Simulation summary

reactant-complex minimum on the gas-phase potential energy surface for WCl5 + cyclo[OSiH2OSiH2OSiH2OSiH2] → W(OSiH2OSiH2OSiH2OSiH2Cl)Cl4, doublet; second reactant: a molecular model of a siloxane ring of four Si; surface modeled: silica by ωB97X-D3(BJ) => W–Cl distance (bond broken in the reaction) 2.32 Å, Mayer bond order of the reaction's scissile W–Cl bond 1.02, Si–O distance (bond broken in the reaction) 1.71 Å, Mayer bond order of the reaction's scissile Si–O bond 0.84, distance between the W and O atoms that become bonded in the reaction 2.23 Å, Mayer bond order (MBO) of the W–O bond created during the reaction 0.30
gas-phase reaction WO2Cl2 + CH3CH2OH → WO2(CH3CH2O)Cl + HCl by ωB97X-D3(BJ) => first reactant's reacting W–Cl bond length 2.25 Å, Mayer bond order of the reacting W-Cl bond in the first reactant 1.09, first reactant's Hirshfeld charge on tungsten 0.78 e, second reactant's reacting H–O bond length 0.96 Å, H-O Mayer BO (reacting bond, reactant 2) 0.98